Q: What does transition-state theory on r²SCAN+rVV10 give for the reaction SiH3CH3(g) → SiH2CH3* + H* (dissociative adsorption) at the two atoms of one dimer (bare Si and bare Si) on uncovered Si0.5Ge0.5(001) growth surface with 2×1 surface symmetry (2.46 nm² surface cell) (remark: this method missed its lab check on barriers; one random arrangement of the alloy)?
A: The log10 of the number of barrier crossings per second per free site from the gas at 1 Torr, 400 °C is 3.4, the log10 of the number of barrier crossings per second per free site from the gas at 1 Torr, 600 °C is 3.1, the log10 of the number of barrier crossings per second per free site from the gas at 1 Torr, 800 °C is 3.0, the log10 of the number of barrier crossings per second per free site from the gas at 1 Torr, 1000 °C is 2.9, the log10(k/s⁻¹) from the adsorbed state at 400 °C is 10.4 and the log10(k/s⁻¹) from the adsorbed state at 600 °C is 10.8.

Q: What does transition-state theory on rev-vdW-DF2//r²SCAN+rVV10 give for the reaction O-HfCl3* + MeNH2 → O-HfCl2(NHMe)* + HCl (co-reactant's ligand exchange; following O-H* + HfCl4 → O-HfCl3* + HCl; the grafted Hf is bonded to one O and one OH of the surface) on α-cristobalite SiO2(101) with single silanols (one OH per surface Si) at 4.9 per nm² (1.63 nm² surface cell) (remark: r2SCAN+rVV10 missed its lab check on barriers; a lower path may exist; the products lie above the transition state; the saddle may be that of another motion)?
A: The log10 of the number of barrier crossings per second per free site from the gas at 1 Torr, 300 °C is -2.4, the log10 of the number of barrier crossings per second per free site from the gas at 1 Torr, 400 °C is -1.5, the log10(k/s⁻¹) from the adsorbed state at 100 °C is -9.1, the log10(k/s⁻¹) from the adsorbed state at 200 °C is -4.0, the log10(k/s⁻¹) from the adsorbed state at 300 °C is -0.7 and the log10(k/s⁻¹) from the adsorbed state at 400 °C is 1.6.

Task: estimate the transition-state theory on HSE06-D3(BJ)//r²SCAN+rVV10 with a CCSD(T) cluster correction result for the reaction AsH3(g) + H* → AsH2* + H2(g) (exchange with a surface group; the two bonds swap partners) at a surface Ge atom on Ge(111)-H surface (1.25 nm² surface cell) (remark: not checked against measurements).
Answer: log10 of the number of barrier crossings per second per free site from the gas at 1 Torr, 300 °C -13.3, log10 of the number of barrier crossings per second per free site from the gas at 1 Torr, 400 °C -10.9, log10 of the number of barrier crossings per second per free site from the gas at 1 Torr, 500 °C -9.0, log10(k/s⁻¹) from the adsorbed state at 300 °C -5.6 and log10(k/s⁻¹) from the adsorbed state at 400 °C -3.0

Q: What does transition-state theory on ωB97M-V//r²SCAN+rVV10 with a CCSD(T) cluster correction give for the etch step (*Si)SiF3 + HCl(g) → *SiH + SiClF3(g) (HCl breaking the last Si-Si back bond; once the site has reacted with 2 HF) on Si(111) with one H bonded to every outermost Si atom (1.15 nm² surface cell) (remark: r2SCAN+rVV10 missed its lab check on barriers; a higher saddle may lie on the way; other bonds change too)?
A: The common logarithm of the reaction frequency per free site in s⁻¹ at 25 °C, gas supplied at 1 Torr is -28.0, the common logarithm of the reaction frequency per free site in s⁻¹ at 250 °C, gas supplied at 1 Torr is -14.6, the common logarithm of the reaction frequency per free site in s⁻¹ at 600 °C, gas supplied at 1 Torr is -7.3, the log10(k/s⁻¹) from the adsorbed state at 25 °C is -21.7 and the log10(k/s⁻¹) from the adsorbed state at 250 °C is -7.2.

Task: estimate the transition-state theory on r²SCAN+rVV10 result for the reaction SiH2Cl2(g) → SiHCl2* + H* (dissociative adsorption) at the two atoms of one dimer (bare Si and bare Si) on clean Si(001)-2×1, with one Ga atom in the nearest like top site that isn't bonded to the site (2.36 nm² cell) (remark: this method missed its lab check on barriers).
Answer: log10 of the number of barrier crossings per second per free site from the gas at 1 Torr, 400 °C 2.4, log10 of the number of barrier crossings per second per free site from the gas at 1 Torr, 600 °C 2.2, log10 of the number of barrier crossings per second per free site from the gas at 1 Torr, 800 °C 2.1, log10 of the number of barrier crossings per second per free site from the gas at 1 Torr, 1000 °C 2.1, log10(k/s⁻¹) from the adsorbed state at 400 °C 9.2 and log10(k/s⁻¹) from the adsorbed state at 600 °C 9.8

Q: What does transition-state theory on RPBE//r²SCAN+rVV10 give for the etch step (*N)2(*NH)SiH + H2O(g) → (*N)2SiH(OH)···*NH2 (H2O adding across the Si-N back bond (to *NH)) on β-Si3N4(0001) with 6.0 NH2 and 6.0 NH per nm² (1.50 nm² cell) (remark: r2SCAN+rVV10 missed its lab check on barriers)?
A: The decadic logarithm of the barrier-crossing frequency per vacant site in s⁻¹ from the gas at 1 Torr and 25 °C is -27.2, the decadic logarithm of the barrier-crossing frequency per vacant site in s⁻¹ from the gas at 1 Torr and 250 °C is -14.7 and the decadic logarithm of the barrier-crossing frequency per vacant site in s⁻¹ from the gas at 1 Torr and 600 °C is -8.0.

Q: What does transition-state theory on rev-vdW-DF2//r²SCAN+rVV10 give for the reaction H(g) + F* → HF(g) (abstraction by a radical) at a surface C atom at a step's edge on otherwise H-terminated 4H-SiC(0001) with bilayer steps (H on an adjacent C, 2.62 nm² surface cell) (remark: r2SCAN+rVV10 missed its lab check on barriers; a barrierless path may exist)?
A: The log10 of the number of barrier crossings per second per free site from the gas at 1 Torr, 1100 °C is 4.4, the log10 of the number of barrier crossings per second per free site from the gas at 1 Torr, 1350 °C is 4.6 and the log10 of the number of barrier crossings per second per free site from the gas at 1 Torr, 1600 °C is 4.8.

Q: What does transition-state theory on HSE06-D3(BJ)//r²SCAN+rVV10 give for the reaction O-SiH2(NHtBu)* + H2O → O-SiH2(OH)* + tBuNH2 (co-reactant's ligand exchange; following O-H* + SiH2(NHtBu)2 → O-SiH2(NHtBu)* + tBuNH2; the grafted Si is bonded to one O of the surface) on amorphous InGaZnO4 with 6.9 OH per nm² (1.16 nm² cell) (remark: r2SCAN+rVV10 missed its lab check on barriers; one patch of a glass that a learned potential made)?
A: The log10 of the number of barrier crossings per second per free site from the gas at 1 Torr, 100 °C is 2.3, the log10 of the number of barrier crossings per second per free site from the gas at 1 Torr, 200 °C is 2.1, the log10 of the number of barrier crossings per second per free site from the gas at 1 Torr, 300 °C is 2.0, the log10 of the number of barrier crossings per second per free site from the gas at 1 Torr, 400 °C is 1.9, the log10(k/s⁻¹) from the adsorbed state at 100 °C is 5.8 and the log10(k/s⁻¹) from the adsorbed state at 200 °C is 7.1.

Q: What does transition-state theory on r²SCAN+rVV10 give for the reaction O-H* + GaMe3 → O-GaMe2* + CH4 (first ligand exchange) on hydroxylated monoclinic HfO2(001), with 7.6 bridging OH per nm² (1.06 nm² supercell) (remark: this method missed its lab check on barriers)?
A: The log10 of the number of barrier crossings per second per free site from the gas at 1 Torr and 400 °C is 4.5, the log10(k/s⁻¹) from the adsorbed state at 100 °C is 6.0, the log10(k/s⁻¹) from the adsorbed state at 200 °C is 7.5, the log10(k/s⁻¹) from the adsorbed state at 300 °C is 8.4 and the log10(k/s⁻¹) from the adsorbed state at 400 °C is 9.1.

Task: estimate the transition-state theory on HSE06-D3(BJ)//r²SCAN+rVV10 result for the reaction SiH2Cl2(g) → SiHCl2* + H* (dissociative adsorption; SiHCl2 goes to the Ge atom and H to the Si atom) at the two atoms of one dimer (bare Si and bare Ge) on clean Si0.75Ge0.25(001)-2×1, strained to the lattice of Si (−1.0%) (2.36 nm² cell) (remark: r2SCAN+rVV10 missed its lab check on barriers; one random arrangement of the alloy).
Answer: log10 of the number of barrier crossings per second per free site from the gas at 1 Torr, 400 °C 2.1, log10 of the number of barrier crossings per second per free site from the gas at 1 Torr, 600 °C 2.0, log10 of the number of barrier crossings per second per free site from the gas at 1 Torr, 800 °C 2.0, log10 of the number of barrier crossings per second per free site from the gas at 1 Torr, 1000 °C 2.0, log10(k/s⁻¹) from the adsorbed state at 400 °C 8.6 and log10(k/s⁻¹) from the adsorbed state at 600 °C 9.4

Q: What does transition-state theory on RPBE//r²SCAN+rVV10 give for the etch step CH3F(g) → CH3 (on 1 O) + F (on 2 In) (CH3F breaking its C-F bond) on pristine bixbyite In2O3(111) (1.78 nm² surface cell) (remark: not checked against measurements)?
A: The decadic logarithm of the barrier-crossing frequency per vacant site in s⁻¹ from the gas at 1 Torr and 25 °C is -22.7, the decadic logarithm of the barrier-crossing frequency per vacant site in s⁻¹ from the gas at 1 Torr and 250 °C is -11.6, the decadic logarithm of the barrier-crossing frequency per vacant site in s⁻¹ from the gas at 1 Torr and 600 °C is -5.4 and the log10(k/s⁻¹) for barrier crossing from the adsorbed state at 25 °C is -14.8.

Q: What does transition-state theory on HSE06-D3(BJ)//r²SCAN+rVV10 give for the ligand transfer F* + Al(CH3)3 → CH3* + AlF(CH3)2, which hands CH3 to a top Y atom (originally bonded to 8 F) on YF3(010) (1.66 nm² surface cell) (remark: r2SCAN+rVV10 missed its lab check on barriers; a higher saddle may lie on the way; a lower path may exist; the products lie above the transition state; the saddle may be that of another motion)?
A: The common logarithm of the reaction frequency per free site in s⁻¹ at 250 °C, gas supplied at 1 Torr is -0.4, the common logarithm of the reaction frequency per free site in s⁻¹ at 350 °C, gas supplied at 1 Torr is -0.2, the log10(k/s⁻¹) from the adsorbed state at 150 °C is -1.1, the log10(k/s⁻¹) from the adsorbed state at 250 °C is 1.6 and the log10(k/s⁻¹) from the adsorbed state at 350 °C is 3.5.